(2̄01)-cut slab of θ-Al₂O₃ (C2/m) with 6 cationic layers and vacuum on both sides, hkl for a 11.8 × 2.9 × 5.6 Å cell, 2×1 in-plane cell, +2 H₂O per face per 41 Å² by one-shot HSE06 on r²SCAN+rVV10 orbitals and geometries (remark: not checked against measurements; sensitive to the arrangement of H; the k-mesh can miss a band edge) → ionisation energy (mean of both faces) 8.32 eV, Eea averaged over the two sides 2.38 eV, calculated band gap (counting any surface states) 5.94 eV
a free-standing (110) film of 4 cation layers cut from α-PbO2-type (Pbcn) GeO2, indexed on a 4.3 × 5.3 × 4.8 Å cell, with 2 HF taken up on each face per 33 Å² cell by r²SCAN+rVV10 (remark: the same calculation in HSE06 missed its lab check; sensitive to the arrangement of H; the k-mesh can miss a band edge) → ionization energy from the bulk VBM averaged over both surfaces 8.60 eV
unsupported (1̄11) nanosheet comprising 6 cationic layers of m-Hf₀.₅Zr₀.₅O₂ (P21/c), Hf and Zr in alternate planes, with 2 H2O taken up on each face, doped with 2 La for Hf and 1 O vacancy per 44 Å² cell, dopants in the outermost cation layer at the face with the higher vacuum level before doping by one-shot HSE06 on r²SCAN+rVV10 orbitals and geometries (remark: not checked against measurements; includes a lasting rearrangement of the host; sensitive to the arrangement of H; the k-mesh can miss a band edge) → IE on the side of the slab with the higher vacuum level before doping 6.98 eV, IP (face with the lower vacuum level prior to doping) 7.31 eV, electron affinity on the side that had the higher vacuum level in the undoped film 1.46 eV, EA, face with the lower undoped vacuum level 1.78 eV, calculated band gap (counting any surface states) 5.52 eV
a free-standing (101) film of 6 cation layers cut from tetragonal (P42/nmc) Hf0.5Zr0.5O2, indexed on a 3.6 × 3.6 × 5.2 Å cell, Hf and Zr in alternate planes, with 2 H2O taken up on each face, doped with 2 Y for Hf and 1 O vacancy per 45 Å² cell, dopants in the middle layers by r²SCAN+rVV10 (remark: not checked against measurements; sensitive to the arrangement of H; the k-mesh can miss a band edge) → IE on the side of the slab with the higher vacuum level before doping 6.89 eV, IP (face with the lower vacuum level prior to doping) 6.34 eV, electron affinity on the side that had the higher vacuum level in the undoped film 2.68 eV, EA, face with the lower undoped vacuum level 2.12 eV, calculated band gap (counting any surface states) 4.21 eV
a free-standing (011) film of 8 cation layers cut from polar orthorhombic (Pca21) Hf0.5Zr0.5O2, polar axis c, Hf and Zr in alternate planes, with 2 × (F⁻ added on the positive face and O replaced by F on the negative face) per 37 Å² cell by r²SCAN+rVV10 (remark: the same calculation in HSE06 missed its lab check; it may have no barrier to the lower form; only metastable; the k-mesh can miss a band edge) → bulk-based ionization potential (IP) of the positive polar face 6.20 eV, IE from the bulk valence band edge (P⁻ face) 5.97 eV
unsupported (001) nanosheet comprising 6 cationic layers of t-HfO₂ (P42/nmc), indexed with a = 3.6 Å, b = 3.6 Å, c = 5.2 Å, coverage of 1 NH₃ per 25 Å² on each surface by one-shot HSE06 on r²SCAN+rVV10 orbitals and geometries (remark: not checked against measurements; the film left that phase as it relaxed, and what it became depends on the search; sensitive to the arrangement of H; the k-mesh can miss a band edge) → ionisation energy (mean of both faces) 6.04 eV
unsupported 6-cation-layer (010) slab cleaved from ferroelectric o-HfO₂ (Pca21), polar axis c, 2×1 cell, bare, doped with 2 Al for Hf and 1 O vacancy per 53 Å² cell, dopants in the second cation layer at the face with the higher vacuum level before doping by one-shot HSE06 on r²SCAN+rVV10 orbitals and geometries (remark: not checked against measurements; the k-mesh can miss a band edge) → IE on the side of the slab with the higher vacuum level before doping 8.53 eV, IP (face with the lower vacuum level prior to doping) 8.89 eV, electron affinity on the side that had the higher vacuum level in the undoped film 3.09 eV, EA, face with the lower undoped vacuum level 3.45 eV, calculated band gap (counting any surface states) 5.44 eV
unsupported (1̄11) nanosheet comprising 6 cationic layers of m-Hf₀.₅Zr₀.₅O₂ (P21/c), Hf and Zr in alternate planes, with 2 H2O taken up on each face, doped with 1 Ge for Hf per 44 Å² cell, dopants in the second cation layer at the face with the higher vacuum level before doping by one-shot HSE06 on r²SCAN+rVV10 orbitals and geometries (remark: not checked against measurements; sensitive to the arrangement of H; the k-mesh can miss a band edge) → IE on the side of the slab with the higher vacuum level before doping 7.29 eV, IP (face with the lower vacuum level prior to doping) 7.23 eV, electron affinity on the side that had the higher vacuum level in the undoped film 2.09 eV, EA, face with the lower undoped vacuum level 2.03 eV, calculated band gap (counting any surface states) 5.19 eV
freestanding anatase-phase (I41/amd) TiO₂ nanosheet with (101) faces and 6 cation layers, (2×1) slab cell, clean, 2 Sm-for-Ti substitution and 1 V_O per 39 Å² surface unit cell, dopants in the surface cation plane by r²SCAN+rVV10 (remark: not checked against measurements; the k-mesh can miss a band edge; 4f levels left out) → IP (surface near the dopants) 6.14 eV, ionization energy at the surface far from the dopants 7.68 eV, electron affinity (E_vac − EC), near-dopant face 3.48 eV, far-side electron affinity 5.02 eV, calculated band gap (counting any surface states) 2.66 eV
unsupported (1̄11) nanosheet comprising 6 cationic layers of m-ZrO₂ (P21/c), no surface passivation, In incorporated on Zr sites of the uppermost cation layer, 2 per 44 Å² cell along with 1 oxygen vacancy by r²SCAN+rVV10 (remark: not checked against measurements; the k-mesh can miss a band edge) → IP (surface near the dopants) 6.36 eV, ionization energy at the surface far from the dopants 6.85 eV, electron affinity (E_vac − EC), near-dopant face 3.24 eV, far-side electron affinity 3.73 eV, calculated band gap (counting any surface states) 3.12 eV
unsupported (101) nanosheet comprising 6 cationic layers of t-Hf₀.₅Zr₀.₅O₂ (P42/nmc), indexed on a 3.6 × 3.6 × 5.2 Å cell, Hf and Zr in alternate planes, bare, doped with 1 Ta for Hf and 1 N for O per 45 Å² cell, dopants in the outermost cation layer by one-shot HSE06 on r²SCAN+rVV10 orbitals and geometries (remark: not checked against measurements; the doped film is only metastable; the k-mesh can miss a band edge) → IP (surface near the dopants) 7.60 eV, ionization energy at the surface far from the dopants 7.36 eV, electron affinity (E_vac − EC), near-dopant face 2.49 eV, far-side electron affinity 2.25 eV, calculated band gap (counting any surface states) 5.11 eV
unsupported (1̄11) nanosheet comprising 6 cationic layers of m-ZrO₂ (P21/c), 2 Zr replaced by Lu in the middle of the film, with 1 O vacancy, per 44 Å² cell, no adsorbates by one-shot HSE06 on r²SCAN+rVV10 orbitals and geometries (remark: not checked against measurements; the k-mesh can miss a band edge; 4f levels left out) → ionization energy of the surface with the higher vacuum level 7.59 eV, IP (surface with the lower vacuum level) 7.55 eV, E_vac − E_CBM at the surface with the higher vacuum level 2.61 eV, E_vac − E_CBM on the side where the vacuum level is lower 2.56 eV, calculated band gap (counting any surface states) 4.99 eV